1. antiperovskite Fe3RhN (110) (space group Pm-3m), terminated by a half-occupied layer of Fe, with FeRhN beneath: r2SCAN average surface energy of the two slab faces 2.12 J/m², average tensile surface stress (τ11 + τ22)/2 0.3 N/m